Simulation summary

Calculations on a (0 0 1) slab of double perovskite calcium orthotellurate with DD-RSH-CAM, as a correction to r2SCAN+rVV10 (remark: from the mean of two faces 1.0 eV apart; about 1.6 eV less on a face of like energy) yield an ionisation energy by DD-RSH-CAM of 7.70 eV and an electron affinity by DD-RSH-CAM of 0.08 eV.